When C in an interstitial position in ordered Mg0.75Cd0.25Te (space group P-43m) (an ordered alloy) is calculated with hybrid DFT (HSE06) (remark: a lower state may be missing; spin-orbit coupling matters here, and is left out; a charge may not be stable; the host's gap may be too narrow; this method missed its lab check), the transition level above valence band (+3/+2) is 0.23 eV, the transition level below conduction band (+3/+2) is 2.52 eV, the transition level above valence band (+2/+1) is 0.23 eV and the transition level below conduction band (+2/+1) is 2.52 eV.
We ran r²SCAN+rVV10 on rescaled r²SCAN geometries on F trapped at a vacancy of Mo in MoN (space group Pnma) (F next to 2 Mo and 3 N, host N displaced off the lattice sites) (remark: not checked against measurements) and found that its binding energy of interstitial F to the vacancy (positive if they attract, without zero-point energy) is 2.12 eV and its binding energy of interstitial F to the vacancy (positive if they attract, with zero-point energy from r2SCAN) is 2.14 eV.
When a neutral O atom on P's site in mixed-dimer (2×4) reconstruction of clean InP(001) (2.77 nm² cell) is calculated with rev-vdW-DF2//r²SCAN+rVV10 (remark: r2SCAN+rVV10 missed its lab check), the segregation energy from the seventh atomic layer to the third atomic layer (negative if favourable) is -0.54 eV and the segregation energy from the seventh atomic layer to the fifth atomic layer (negative if favourable) is -0.23 eV.
We ran LC-ωPBE-D3(BJ)/SMD//B3LYP-D4 on the hydrolysis of the Si–F bond of Si(OH)3-F in water (no further explicit waters, etchant at 1 mol/L, associative path) (remark: this method missed its lab check) and found that its Gibbs energy of the reactant complex relative to the separated reactants (25 °C) is 6.7 kJ/mol, its Gibbs energy of the intermediate relative to the separated reactants (adduct, 25 °C) is 40.2 kJ/mol, its Gibbs energy of the second transition state relative to the separated reactants (Si-F breaks and H transfer, 25 °C) is 130.7 kJ/mol and its Gibbs energy of the product complex relative to the separated reactants (25 °C) is 39.0 kJ/mol.
We ran HSE06 (partly with r²SCAN force constants) + T-matrix and Boltzmann transport on Mn substituting for Ga in β-Ga2O3 (octahedral Ga site, charge +1, 3 unpaired electrons, no free-carrier scattering, 1e20 defects/cm³, 300 K, relaxation-time approximation) (remark: the same calculation in r2SCAN missed its lab check on dopants that give free carriers; the defect's scattering is probably a little low; leaves out scattering by the defect's spin or reorientation) and found that its phonon frequency (below which 50% of the heat is carried) is 2.2 THz and its phonon mean free path (below which 50% of the heat is carried) is 77 nm.
When the gas-phase reaction Hf(CH3)2Cp2 + SiH(NH2)3 → HfH(CH3)2Cp + Si(NH2)3(cyclo[CHCHCHCHCH]) (second reactant: a molecular model of a hydride on nitride; surface modeled: silicon nitride) is calculated with PW6B95-D3(BJ)//ωB97X-D3(BJ) (remark: not checked against measurements), the reaction enthalpy at 298 K is 190.0 kJ/mol.
When the transition state for conversion of CrO2Cl2 and HI into CrO2ClI and HCl by homogeneous vapor-phase protonolysis (singlet path) is calculated with ωB97X-D3(BJ), the magnitude of the imaginary frequency is 639 cm-1 and the total Hirshfeld charge on the first reactant's atoms is -0.16 e.
When C substituting for O complexed with K in an interstitial position in alpha-quartz SiO2 (space group P3_221) (charge 0, spin 1/2, about C1 symmetry, nucleus: Si with 3 O at 1.60 to 1.64 Å and 1 C at 1.84 Å, 1.84 Å from the atom with the most spin) is calculated with hybrid DFT (HSE06) (remark: the isotropic part lacks core polarization), the principal ²⁹Si hyperfine value (smallest in size) is 39.4 MHz, the principal ²⁹Si hyperfine value (middle in size) is 42.4 MHz and the principal ²⁹Si hyperfine value (largest in size) is 43.9 MHz.
We ran rev-vdW-DF2 on the reaction N2H4* → NH2NH* + H* on Mo(110) precovered with 2.7 N(CH3)2 per nm² (1.12 nm² cell) (remark: not checked against measurements) and found that its reaction energy (each species adsorbed separately) is -1.45 eV.
When an O atom (bonded to 3 In and 1 Zn; 3.72 Å from the defect) at an O vacancy holding one H (charge -1; as H on metal; the missing O was bonded to 2 In and 2 Zn; nearest metals In at 2.0 Å, Zn at 2.0 Å, In at 2.1 Å, Zn at 2.3 Å and Ga at 3.4 Å) in amorphous indium gallium zinc oxide with an atomic ratio of In:Ga:Zn = 2:1:2 is calculated with LAK on r²SCAN geometries (remark: such values missed their lab check; a learned potential made the glass; it may ionize in a larger cell; metals trap two of the electrons, and in HSE06 such forms are almost never as stable as charge +1), the quadrupole coupling C_Q of ¹⁷O is 2.30 MHz.
When N on P's site at the P core of the 30° Shockley partial in BP (space group F-43m) (Burgers vector 1/6⟨112⟩, line along ⟨110⟩, glide plane (111), core structure: glide set, with its core atoms paired along the line, one defect per 12.8 Å of line) is calculated with DFT (r2SCAN), the distance from N to its nearest atom (at the core, charge -1) is 1.54 Å, the Löwdin charge of N (at the core, charge -1) is -0.40 e, the Hirshfeld moment of N (at the core, charge -1) is 0.07 μB, the distance of its best site from the core's centre (charge -1) is 0.9 Å and the excess Voronoi volume of its best site in the clean core (charge -1) is 10.0 %.
We ran HSE06 on r²SCAN geometries on an H atom (neighbours Ga at 1.64 Å (which has 4 O), Zn at 1.68 Å (3 O); nearest O at 2.43 and 2.59 Å) at an O vacancy holding one H (charge 0; as H on metal; the missing O was bonded to 1 In, 1 Ga and 2 Zn; nearest metals Zn at 1.9 Å, Ga at 1.9 Å, Zn at 2.4 Å, In at 2.4 Å and Ga at 2.6 Å) in amorphous indium gallium zinc oxide with an atomic ratio of In:Ga:Zn = 3:2:1 (remark: not checked against measurements; a learned potential made the glass; this form is never the stable one in HSE06) and found that its isotropic ¹H hyperfine coupling is 15.1 MHz, its principal ¹H hyperfine value (smallest in size) is 11.5 MHz, its principal ¹H hyperfine value (middle in size) is 12.6 MHz and its principal ¹H hyperfine value (largest in size) is 21.1 MHz.
We ran hybrid DFT (HSE06) on Ti substituting for Hf complexed with Y substituting for Hf in HfSiO4 (space group I4_1/amd) (charge 0, spin 1/2, about C1 symmetry, nucleus: Si with 4 O at 1.58 to 1.67 Å, 1.67 Å from the atom with the most spin) (remark: the isotropic part lacks core polarization) and found that its principal ²⁹Si hyperfine value (smallest in size) is 17.1 MHz, its principal ²⁹Si hyperfine value (middle in size) is 19.3 MHz and its principal ²⁹Si hyperfine value (largest in size) is 19.5 MHz.
We ran r²SCAN on r²SCAN+rVV10 geometries on reacted HfCl4 (turned into Cl4FHf (with F from the slab, on F and Ga)) on GaN(10-10), with one F on each top Ga and one H on each top N (coverage 1.01 per nm²) (remark: other products may be lower) and found that its shift of the vacuum level by the adsorbate (relative to the adsorbate-free surface) is 0.75 eV.
We ran DFT (r2SCAN) on an O vacancy with added F near the interface of SiO2 on the polar faces of 4H-SiC (3.1 Å into the amorphous SiO2 from interface 1, the Si face, (0001), of 4H-SiC against SiO2) (remark: one site in one model; the same calculation in HSE06 missed its lab check) and found that its transition level above valence band of 4H-SiC (+1/0) is 2.09 eV and its transition level above valence band of 4H-SiC (0/-1) is 2.51 eV.
When HF2⁻-mediated Si–N bond breaking in the SiF3-NHSiH3 cluster model of silicon nitride in water (1 further explicit water, etchant at 1 mol/L, associative path) is calculated with LC-ωPBE-D3(BJ)/SMD//B3LYP-D4 (remark: this method missed its lab check; the change with temperature is unreliable; with so few waters the barrier may be far off; ωB97M-V's Si-N barriers are far below those from measured etch rates), the log10 of the Eyring rate per bond in s⁻¹ (80 °C, 1 mol/L of etchant) is 7.5.
When an In atom (bonded to 6 O; 3.57 Å from the defect) at an O vacancy (charge +2; the missing O was bonded to 2 In and 1 Zn; nearest metals Zn at 1.5 Å, In at 2.1 Å, Zn at 2.7 Å, In at 2.9 Å and Zn at 3.1 Å) in In-Zn-O in the amorphous phase (In:Zn at. ratio 2:1) is calculated with HSE06 on r²SCAN geometries (remark: such values missed their lab check, which had only other elements; a learned potential made the glass), the quadrupole coupling C_Q of ¹¹⁵In is -157 MHz.
When HMe-amd adsorbed on Al-terminated Ni2Al3(10-11) (HMe-amd: N,N'-dimethylacetamidine) is calculated with detailed balance with unit sticking on r²SCAN+rVV10//rev-vdW-DF2 (remark: the same calculation in rev-vdW-DF2 missed its lab check on binding energies), the log10 of the desorption rate constant in s⁻¹ (200 °C) is -8.9, the log10 of the desorption rate constant in s⁻¹ (300 °C) is -3.8 and the log10 of the desorption rate constant in s⁻¹ (400 °C) is -0.3.
We ran ωB97X-D3(BJ) on ReF6 + SiHCl3 → Re(SiCl3)F5 + HF (silylation, gas phase) and found that its reaction entropy at 298 K and 1 bar is -6.9 J/(mol K) and its zero-point contribution to the reaction enthalpy is 0.1 kJ/mol.
We ran RPBE on r²SCAN geometries on amorphous Ni60Nb40 with one Ni atom replaced by Sn (mean over sites) (remark: not checked against measurements; a learned potential made the glass; only 2 sites gave a value) and found that its substitution energy (against bulk Sn and bulk Ni) is 0.81 eV.
When the band of the N-H stretch of weakly hydrogen-bonded NH bonded to two Si (one mode per cell) at the reacting site before the step N-H* + N-HfCl3* → (N)2HfCl2* + HCl (earlier: HfCl4 binds at N-H and loses Cl as HCl) on β-Si3N4(0001) with 6.0 NH2 and 6.0 NH per nm² (1.5 nm² cell) is calculated with DFT (PBEsol), the mean length of the stretching bonds is 1.026 Å.
When Mo substituting for Al in wurtzite AlN (space group P6_3mc) (charge +1, spin 1, about C3v symmetry, nucleus: N with 4 Al at 1.87 to 1.90 Å, 4.27 Å from the atom with the most spin, mean of 6 alike) is calculated with hybrid DFT (HSE06), the isotropic ¹⁴N hyperfine coupling a is 0.37 MHz, the axial ¹⁴N hyperfine coupling b (A∥ = a + 2b) is 0.10 MHz, the quadrupole coupling eQVzz/h of ¹⁴N is -0.07 MHz, the net spin on the atom (in its Voronoi cell) is 0.002 electrons and the net p spin on the atom (in its PAW sphere) is 0.001 electrons.
We ran hybrid DFT (HSE06) on Mo substituting for Si in Si2CN4 (space group Aea2) (remark: less sure for a partly filled d or f shell; the carriers may be the host's own; a charge may not be stable; the host's gap may be too narrow) and found that its transition level above valence band (-1/-2) is 4.92 eV and its transition level below conduction band (-1/-2) is 0.86 eV.
When the removal of one surface atom as LaBr3(g) on hexagonal La2O3(0001), originally bare, with an adsorbed HBr density of 5.8 nm⁻² (1.20 nm² cell) is calculated with RPBE//r²SCAN+rVV10 (remark: not checked against measurements; a rebuilt layer, which a real surface needn't reach; an upper bound), the removal energy (at the easiest site found, with any ligands taken from the surface) is 2.45 eV.